Simulation summary

PBE predicts that M'-YTaO₄ (P2/c) (sheared by +2.25% between the [010] and [100] axes) has an E_strain of 1.267 meV atom⁻¹ and a stress in shear of 1.428 GPa.

GFN1-xTB (tight binding) predicts that Pb8SSe7 (Amm2) (+2% uniaxial strain along [100], other dimensions held) has an E_strain of 8.605 meV atom⁻¹ and a stress along the uniaxial loading direction (positive for tension) of 5.111 GPa.

PET-OMat-S (machine-learned potential) predicts that Fe6 Ni1 Pd1 (P4/mmm) (-4.5% (001) biaxial strain, out-of-plane dimension fixed) has an E_strain of 26.05 meV atom⁻¹ and an average in-plane normal stress (+ tensile, − compressive) of -0.942 GPa.

PBE predicts that Ag2Se (Fm-3m) (+2.4% biaxial strain in the (001) plane) has an E_strain of 0.955 meV atom⁻¹ and an average in-plane normal stress (+ tensile, − compressive) of 0.449 GPa.